{"compound": "Li5Ga4Al11O10N10", "space_group": "Pmc21, #26", "method": "a calculation of effective masses (r2SCAN on HSE06's structure, without spin-orbit coupling)", "density-of-states mass of the holes [mₑ]": 2.43, "mean hole mass [mₑ]": 1.16, "electrons' least distance to the next band, among the states near their edge [eV]": 0.81, "electron mass in the heaviest direction [mₑ]": 0.41, "electrons' distance to the next band at their edge [eV]": 1.27, "holes' least distance to the next band, among the states near their edge [eV]": 0.05}